At the r2SCAN level, the (210) facet of praseodymium palladium antimonide (PrPd₄Sb₂) (space group P4₂/mnm, No. 136) shows a surface energy per unit area of 1.1 J m-2.

According to r2SCAN+rVV10, Ta3WS8 (space group Imm2) has a mass density of 7.13 g/cm^3, an E_hull (compound itself excluded from the hull) of 7 meV per atom and a N(EF) of 0.21 per eV per atom.

At the r2SCAN+rVV10 with independent particles and HSE06's gap, at 589 nm level, LiSiBO₄ (space group I4̄, No. 82) (gap: HSE06, wavelength: 589, thickness: 500) shows an index of refraction at λ = 589 nm (if hν is below the direct bandgap) of 1.602 and a refractive-index anisotropy Δn at 589 nm (when below the direct energy gap) of 0.002.

According to r2SCAN, lithium vanadium fluoride (Li₂VF₆) (space group P4₂/mnm, No. 136) has a MFP below which phonons contribute 50% of κ_lat at 300 K (r²SCAN, BTE) of 5.6 nm and a 4-phonon to total scattering rate ratio for heat-carrying modes (phonon BTE, r2SCAN, 300 K) of 13.2 %.

According to r2SCAN, Ti3Au (space group Cmcm) has a net magnetic moment μ of 0.0 μB per atom.

According to the Boltzmann equation for a metal (on r2SCAN's electron-phonon coupling, with PBEsol's spin-orbit correction), CaTh4As5 (space group Immm) has an electron λ_mfp (300 K, r2SCAN, any SOC correction applied) of 7.8 nm, an intrinsic (phonon-limited) resistivity ρe-ph at T = 300 K (r²SCAN plus SOC correction, if any) of 28.38 μΩ cm, an electrical resistivity of a square nanowire 8 nm wide at 300 K (r2SCAN, with any SOC correction) of 33.0 μΩ cm, a τ_Drude (300 K, r2SCAN, SOC-corrected where applicable) of 12.4 fs, a resistivity anisotropy ρ_max/ρ_min of 1.83 and an e-ph-limited resistivity at 300 K, minimised over current direction of 23.34 μΩ cm.

According to perturbation theory (r2SCAN), ordered MgTe₀.₈S₀.₂ (space group I4̄, No. 82) (temperature: 900, bands: hse06, carriers: electrons, doping: 19) has an AMSET input high-frequency relative permittivity of 4.8.

At the HSE06 level, rubidium lanthanum selenide (RbLaSe₄) (space group P4/nbm, No. 125) shows a formation energy from the elements of -1.4 eV/atom.

At the derived from AMSET without the carriers' screening of phonons (r2SCAN's bands fitted to HSE06's, with spin-orbit coupling), and from the phonons' Boltzmann equation (r2SCAN+rVV10) level, Ca₂SiSe₄ (space group Pnma, No. 62) shows a figure of merit zT at 600 K and optimal hole doping, with κl scaled from its 300 K value of 0.122.

At the r2SCAN+rVV10 level, the (021) facet of zinc aluminum telluride (Zn₃Al₂Te₆) (space group C2, No. 5) shows a surface energy per unit area of 0.5 J m-2.

At the r2SCAN+U level, IrV3O9 (space group C2/c) shows a bulk modulus K of 47 GPa.

According to r2SCAN+U, La3VO6 (space group Cmc21) has a formation energy from the elements of -3.5 eV/atom.